DFT results

amorphous ternary oxide containing gallium and zinc in a mole ratio of 1 to 1, Zn atom (with a share of the trapped electrons; neighbours O at 1.92, 2.06 and 2.10 Å; nearest metal Zn at 2.40 Å; 2.42 Å from the defect) at an O vacancy holding one H (charge -1; as H on metal; the missing O was bonded to 2 Ga and 2 Zn; nearest metals Ga at 1.7 Å, Zn at 2.1 Å, Ga at 2.3 Å, Zn at 2.4 Å and Zn at 2.8 Å); r²SCAN (remark: a learned potential made the glass; it may ionize in a larger cell; metals trap two of the electrons); gain of s electrons in the atom's sphere (relative to the same atom without the defect): 0.09